First-principles data

Compound, Space group, Case, Functional, Remark, Result, lab value
V4MoC4, "I4/m, no. 87", -, r²SCAN, -, density of states within about 0.2 eV of the Fermi level 0.483 states/eV per atom, -
NbTiSi2, Pmn21, -, PBEsol, -, energy of formation -0.8 eV/atom, -
Ca2Rh3In, R-3m, -, PBEsol+SOC, -, density of states within about 0.2 eV of the Fermi level 0.707 states/eV per atom, -
NaTaOCl4, "C2, no. 5", -0.8% (100) biaxial strain, rVV10, -, "energy relative to the unstrained cell 1.173 meV/atom; mean in-plane stress, positive in tension -1.158 GPa", -
In4GaAs4Sb, R3m, -, r²SCAN, -, lattice constant a 4.324 Å; lattice constant c 52.94 Å; density 5.524 g/cm³; mean distance to the nearest neighbour 2.608 Å, -
CsAlTe2, C2/c, -, HSE06, -, mean electron mass 0.66 m_e, -
Au3SnBiSb, "Cmcm, no. 63", -, HSE06, -, calculated band gap 0.0 eV, -
CdSiP2, I-42d, +1.2% uniaxial strain along [110], PBEsol, doubtful, mean electronic relative permittivity 11.09; long-wavelength refractive index (mean over directions) 3.331, "unstrained CdSiP2 (I-42d): refractive index = 3.379 (at 632.8 nm, along c, 300 K)"
Cd4Zn3S6Se, "R3m, no. 160", -0.5% (0001) biaxial strain, SevenNet-l3i5 (machine-learned potential), -, "energy relative to the unstrained cell 0.352 meV/atom; mean in-plane stress, positive in tension -0.471 GPa", -
CsZnAs, "P-6m2, no. 187", -, HSE06, -, energy of formation -0.5 eV/atom, -
CoNi4, "Immm, no. 71", -, HISS, doubtful: the cell isn't fully relaxed, net moment 1.2 μB/atom, -
Cd6Se3Te2S, P31m, -, LDA, -, transverse speed of sound in a polycrystal 1.662 km/s; elastic Debye temperature 181.8 K, -
Ag3TaS2Te2, "C2, no. 5", -, r²SCAN, -, bulk modulus 46 GPa, -
Sc3Ru2Tl, "P4/mmm, no. 123", -, PBEsol, -, elastic constant C33 123.0 GPa; elastic constant C44 52.87 GPa; Poisson's ratio (Hill average) 0.308; longitudinal speed of sound in a polycrystal 4.634 km/s; transverse speed of sound in a polycrystal 2.440 km/s; elastic Debye temperature 310.0 K, -
AlGe3C3N, "Pm, no. 6", -, PET-OMat-S (machine-learned potential), -, shear modulus (Hill average) 135.2 GPa; Young's modulus (Hill average) 318.5 GPa; highest zone-centre vibration of the computed cell 758.4 cm⁻¹; Poisson's ratio (Hill average) 0.177; Vickers hardness (empirical estimate) 20.42 GPa; longitudinal speed of sound in a polycrystal 8.196 km/s, -
Ir6SiGe, I-42m, -, PET-MAD-S 1.6 (machine-learned potential), -, volume 14 Å³/atom, -
RuNiGaAl, "Pmmm, no. 47", -, BEEF-vdW, -, volume 13 Å³/atom, -
SrLaAuIn, "F-43m, no. 216", -, r²SCAN-L, -, energy of formation -0.6 eV/atom, -
S, "Cmme, no. 67", -, PET-OMat-S+D3(BJ) (machine-learned potential), doubtful: it relaxed to a cell whose proportions differ from the given one's by over 8%, lowest optical phonon at the zone centre (negative if imaginary) 72.83 cm⁻¹, -
Mg2ZnP2, "P3m1, no. 156", -, PET-OMAD-S (machine-learned potential), -, energy of formation -0.5 eV/atom, -
VMoO5, P4/n, -, PBEsol+DMFT, -, largest lasting moment of a d shell in the paramagnet 0.941 μB; largest instantaneous moment of a d shell 1.610 μB, -
LaAg2Al2, "I4/mmm, no. 139", pressure: 3 GPa, OFR2, -, density of states within about 0.2 eV of the Fermi level 0.608 states/eV per atom, -
PbO2, "Pnma, no. 62", -, r²SCAN, -, lattice constant a 8.085 Å; lattice constant b 3.512 Å; lattice constant c 5.633 Å; density 9.932 g/cm³; mean distance to the nearest neighbour 2.211 Å, PbO2 (P42/mnm): density = 9.38 g/cm³ (given as specific gravity)
NbHfCN, "R3m, no. 160", -, PET-OMat-S (machine-learned potential), without LO-TO splitting, top optical phonon 623 cm-1, -
LaNiSi2, "R-3m, no. 166", -, PBEsol, -, energy of formation -0.8 eV/atom, -
Fe3CoPt2, P4/mmm, -, r²SCAN, -, density of states within about 0.2 eV of the Fermi level 0.471 states/eV per atom; spin polarisation near the Fermi level -51.52 %; shear modulus (Hill average) 95.09 GPa; Young's modulus (Hill average) 247.9 GPa; elastic constant C11 361.6 GPa; elastic constant C12 99.67 GPa, -
SrBaAgBi, "F-43m, no. 216", -, HSE06, -, calculated smallest direct gap 0.672 eV, -
Rh2Cl2IBr3, "P1, no. 1", -, HSE06+D3, -, calculated band gap 2.5 eV, -
La2Lu2PSbBi2, "P2/m, no. 10", -, rev-vdW-DF2, -, density of states within about 0.4 eV of the Fermi level 0.223 states/eV per atom, -
PbB2ZrSO5, P1, -, r²SCAN, -, energy of formation -2.4 eV/atom, -
K3NaMoWO8, "P3m1, no. 156", uniaxially strained by +1% along [11-20], HSE06, "doubtful: the cells may differ in a second way, such as a distortion that only some of them made, so their differences needn't come from the stated change", "calculated smallest direct gap 6.364 eV; energy relative to the unstrained cell 0.006 meV/atom; uniaxial stress, positive in tension 0.149 GPa", -
Ca2LiO2Br, "R-3m, no. 166", -, SevenNet-0 (machine-learned potential), -, elastic constant C44 9.15 GPa; Poisson's ratio (Hill average) 0.355; longitudinal speed of sound in a polycrystal 5.513 km/s; transverse speed of sound in a polycrystal 2.617 km/s; elastic Debye temperature 325.9 K, -